First-principles data

compound, space group, theory, shear modulus of elasticity [GPa], modulus of elasticity [GPa], lab value
ordered Cd0.2Zn0.8O, "Cmc21, #36", DFT (r2SCAN), 35.3, 97.8, -
alpha-W2ZrO8, -, DFT (r2SCAN), 32, 88, -
Ti2WRh9, R3m, DFT (r2SCAN), 140, 359, -
VFe8Mn7La8Ca8O48, "P1, #1", r²SCAN+U, 94, 242, -
BiPb2La4, "I-42d, #122", r²SCAN+rVV10, 26, 67, -
Pt8BaK3, "R3m, #160", DFT (r2SCAN), 58, 148, -
AgCu4Zr, "F-43m, #216", DFT (r2SCAN), 70, 181, -
TiB, "Pnma, #62", DFT (r2SCAN), 202, 462, Young's modulus 371 GPa
AgCa2O2Br2, "I4/mmm, #139", r²SCAN+rVV10, 24, 64, -
AgPt8, "P-31m, #162", DFT (r2SCAN), 65, 179, -
Hg8ReAs7P8, "P1, #1", r²SCAN+rVV10, 14, 38, -
Ga7Al24CrN32, Cm, DFT (r2SCAN), 120, 301, -
Zn11Sr, "I41/amd, #141", DFT (r2SCAN), 59, 143, -
Pt2Ti, "Immm, #71", DFT (r2SCAN), 81, 218, -
Li7O2BrCl2, "I4/mmm, #139", DFT (r2SCAN), 32, 78, -
Ga7AgBa2, "P-4m2, #115", DFT (r2SCAN), 30, 76, -
RbC4O3N2H4Br, "P21/c, #14", DFT (r2SCAN), 7, 19, -
AlPd48P15, "Cm, #8", DFT (r2SCAN), 33, 92, -
Sr3SiO, "Pnma, #62", r²SCAN+rVV10, 37, 90, -
1T-TiSe2, P-3m1, r²SCAN+rVV10, 25, 61, -
Tl3Mo10O30, C2/m, DFT (r2SCAN), 33, 82, -
AgW7Se16, Cm, r²SCAN+rVV10, 24, 62, -
NiHf2P, "P21/m, #11", DFT (r2SCAN), 104, 260, -
Mg2BO3F, "Pnma, #62", DFT (r2SCAN), 65, 167, -